r2SCAN meta-GGA predicts that Mg2AlSbN4 (110) (space group Pmn2_1, No. 31) has a surface energy of 1.59 J/m2. r2SCAN meta-GGA gives Ni3Si2 (10-1) (space group P2_1/m, No. 11) (non-spin-polarized) a surface energy of 1.92 J/m2. r2SCAN meta-GGA gives TlBa3Cu8Te2Se6 (001) (space group P4/mmm, No. 123) a surface energy of 0.40 J/m2. r²SCAN+rVV10 gives the (103) surface of MgBeSe2 (space group I-42d) a surface energy of 0.78 J/m2. r²SCAN+rVV10 gives BeMoN2 (20-21) (space group P6_3mc, No. 186) (remark: may be polar) a surface energy of 2.86 J/m2. r²SCAN+rVV10 predicts that AuGa (100) (space group Pnma, No. 62) has a surface energy of 1.18 J/m2. r2SCAN meta-GGA predicts that YMg5Al9C10 (15-2) (space group Cm, No. 8) (remark: may be polar) has a surface energy of 1.85 J/m2. r2SCAN meta-GGA predicts that the (11-23) surface of GaAl4N5 (space group R3m) (remark: may be polar) has a surface energy of 2.64 J/m2. r2SCAN meta-GGA gives hafnium(IV) oxide (211) (space group Pbca, No. 61) a surface energy of 1.32 J/m2. r2SCAN meta-GGA gives AuBe2 (111) (space group Fd-3m, No. 227) a surface energy of 1.62 J/m2. r2SCAN meta-GGA predicts that BaPbLa2Ga2O8 (001) (space group P-1, No. 2) has a surface energy of 0.87 J/m2. r²SCAN+rVV10 gives the (100) surface of Cu3Ge5P6 (space group I-43m) (remark: may be polar) a surface energy of 1.00 J/m2. r2SCAN meta-GGA predicts that Pb2Si3O6(TeO3)2 (111) (space group P2_13, No. 198) (remark: may be polar) has a surface energy of 0.98 J/m2. r2SCAN meta-GGA gives Sc3TaO7 (110) (space group Cm, No. 8) a surface energy of 0.95 J/m2. r2SCAN meta-GGA predicts that Li4Ag3Se (061) (space group Cmcm, No. 63) has a surface energy of 0.58 J/m2. r2SCAN meta-GGA gives Ra2TiO4 (103) (space group P2_1/c, No. 14) a surface energy of 0.71 J/m2. r²SCAN+rVV10 gives Tl2W3Te7I6 (11-20) (space group P31m, No. 157) a surface energy of 0.16 J/m2. r²SCAN+rVV10 predicts that SiPF7 (102) (space group Pmn2_1, No. 31) has a surface energy of 0.10 J/m2. r²SCAN+rVV10 predicts that RaPrCuS3 (011) (space group Cmcm, No. 63) has a surface energy of 0.70 J/m2. r2SCAN meta-GGA gives GdAlNb2O6 (010) (space group C2, No. 5) (remark: may be polar) a surface energy of 1.86 J/m2. r2SCAN meta-GGA predicts that titanium orthosilicate (131) (space group Cmmm, No. 65) has a surface energy of 1.01 J/m2. DFT (PBEsol) predicts that the (113) surface of Ti2W3Mo5Re4 (space group P4/mmm) has a surface energy of 3.58 J/m2. r2SCAN meta-GGA predicts that the (110) surface of Mg5Cd2Ga (space group I4/mcm) has a surface energy of 0.71 J/m2. r2SCAN meta-GGA gives the (32-51) surface of Au6SnGe3Si6P12 (space group R3m) (remark: perhaps lowered by a distortion) a surface energy of 0.94 J/m2. r2SCAN meta-GGA gives Sc4TaN5 (001) (space group I4/m, No. 87) a surface energy of 1.42 J/m2. r²SCAN+rVV10 gives zinc dinitrate (10-17) (space group R-3, No. 148) a surface energy of 0.29 J/m2. r²SCAN+rVV10 predicts that the (110) surface of CuHg2GaTe4 (space group I-4) has a surface energy of 0.41 J/m2. r²SCAN+rVV10 gives the (001) surface of TiP2O7 (space group P21/c) a surface energy of 1.00 J/m2. r2SCAN meta-GGA gives K7Cu5Si5H10 (11-22) (space group P321, No. 150) (remark: perhaps lowered by a distortion) a surface energy of 0.07 J/m2. r2SCAN meta-GGA gives lutetium orthoborate (10-10) (space group P6_3/m, No. 176) a surface energy of 1.38 J/m2. r2SCAN meta-GGA gives BeBCN3 (0001) (space group P6_3/m, No. 176) a surface energy of 0.06 J/m2. r2SCAN meta-GGA gives MoBO3 (10-14) (space group R-3c, No. 167) a surface energy of 1.24 J/m2.